{"compound": "dried non-crystalline SiO2 with strained, surface-exposed Si and free OH at an areal density of 1.4 nm⁻²", "system": "C atom (bonded to 2 H and 2 C; one of 2 alike) of intact adsorbed BuNH2, adsorption density 0.69 nm⁻²", "method": "PBEsol ΔSCF on r²SCAN+rVV10 geometries", "remark": "its lab check passed, but had no case like this; one small patch, and a learned potential made the glass; the surface is metastable, as it has a lower form", "C 1s core-level binding energy (CLBE, from the surface's pre-adsorption vacuum level, aligned to one measured peak) [eV]": 290.85}